{"compound": "(010) CsTmCdSe3 surface", "space_group": "#63", "method": "r2SCAN+rVV10", "E_surf [J/m2]": 0.33}
{"compound": "(001) HgAu2GeTe3S surface", "space_group": "#8", "method": "r2SCAN+rVV10", "remark": "may be polar", "E_surf [J/m2]": 0.59}
{"compound": "(132) Zr3GeN surface", "space_group": "#63", "method": "DFT-r2SCAN", "E_surf [J/m2]": 2.04}
{"compound": "tin selenohypodiphosphate (Sn2P2Se6)", "space_group": "#7", "system": "(011) slab", "method": "r2SCAN+rVV10", "E_surf [J/m2]": 0.26}
{"compound": "(321) B2 uranium antimonide surface", "method": "DFT-r2SCAN", "E_surf [J/m2]": 0.70}
{"compound": "(013) VMoB2 surface", "space_group": "#38", "method": "r2SCAN+rVV10", "E_surf [J/m2]": 3.72}
{"compound": "strontium gallate (SrGa2O4)", "space_group": "#4", "system": "(001) slab", "method": "DFT-r2SCAN", "E_surf [J/m2]": 1.11}
{"compound": "(0001) Pt3B surface", "space_group": "#191", "method": "DFT-r2SCAN", "remark": "perhaps lowered by a distortion", "E_surf [J/m2]": 1.36}
{"compound": "(101) La16TiPd15Sb32 surface", "space_group": "#121", "method": "r2SCAN+rVV10", "E_surf [J/m2]": 1.03}
{"compound": "C54 TiGe2", "space_group": "Fddd", "system": "(101) surface", "method": "r2SCAN+rVV10", "E_surf [J/m2]": 1.68}
{"compound": "Sc2SnO2", "space_group": "I4/mmm", "system": "(101) surface", "method": "DFT-r2SCAN", "E_surf [J/m2]": 0.77}
{"compound": "(131) CoRuO4 surface", "space_group": "#65", "method": "DFT-r2SCAN", "E_surf [J/m2]": 1.46}
{"compound": "(231) RuRh4 surface", "space_group": "#87", "method": "DFT-r2SCAN", "E_surf [J/m2]": 2.63}
{"compound": "Ag2Al2SeS3", "space_group": "C2", "system": "(11-1) surface", "method": "r2SCAN+rVV10", "E_surf [J/m2]": 0.65}
{"compound": "(114) Ca7Ti8SnO24 surface", "space_group": "#119", "method": "DFT-r2SCAN", "E_surf [J/m2]": 1.10}
{"compound": "(210) V2IrB2 surface", "space_group": "#58", "method": "DFT-r2SCAN", "E_surf [J/m2]": 3.30}
{"compound": "barium pyrophosphate (Ba2P2O7)", "space_group": "#62", "system": "(011) slab", "method": "r2SCAN+rVV10", "E_surf [J/m2]": 0.66}
{"compound": "(110) Tl2CdGeTe4 surface", "space_group": "#121", "method": "DFT-r2SCAN", "remark": "may be polar", "E_surf [J/m2]": 0.40}
{"compound": "(20-3) As3TeSe6 surface", "space_group": "#11", "method": "r2SCAN+rVV10", "remark": "perhaps lowered by a distortion", "E_surf [J/m2]": 0.29}
{"compound": "(010) Sc6Rh2Al surface", "space_group": "#71", "method": "DFT-r2SCAN", "E_surf [J/m2]": 1.31}
{"compound": "MnPd7", "space_group": "Fm-3m", "system": "(331) surface", "method": "DFT-r2SCAN", "E_surf [J/m2]": 1.75}
{"compound": "(001) Ni7PtSi8 surface", "space_group": "#2", "system": "no spin", "method": "DFT-r2SCAN", "E_surf [J/m2]": 1.89}
{"compound": "(20-21) CaZn2As2 surface", "space_group": "#164", "method": "DFT-r2SCAN", "E_surf [J/m2]": 0.65}
{"compound": "(20-1) Bi7Ta3O18 surface", "space_group": "#12", "method": "DFT-r2SCAN", "E_surf [J/m2]": 0.65}
{"compound": "MgFe3Cr8O16", "space_group": "P-4m2", "system": "(110) surface", "method": "DFT-r2SCAN", "E_surf [J/m2]": 1.52}
{"compound": "(2-1-16) MgHfBr6 surface", "space_group": "#163", "method": "r2SCAN+rVV10", "E_surf [J/m2]": 0.21}
{"compound": "(010) YNiAg surface", "space_group": "#63", "system": "no spin", "method": "DFT-r2SCAN", "E_surf [J/m2]": 1.32}
{"compound": "(112) TiV2Mo surface", "space_group": "#71", "method": "r2SCAN+rVV10", "E_surf [J/m2]": 2.66}
{"compound": "(11-24) MgPdAl surface", "space_group": "#194", "method": "DFT-r2SCAN", "remark": "perhaps lowered by a distortion", "E_surf [J/m2]": 1.09}
{"compound": "(0001) Li4PdSn surface", "space_group": "#156", "system": "another cut", "method": "DFT-r2SCAN", "E_surf [J/m2]": 0.63}
{"compound": "(10-17) Hf2ZrFe9 surface", "space_group": "#166", "method": "DFT-r2SCAN", "E_surf [J/m2]": 2.47}
{"compound": "Nb5B6", "space_group": "Cmmm", "system": "(111) surface", "method": "DFT-r2SCAN", "E_surf [J/m2]": 2.99}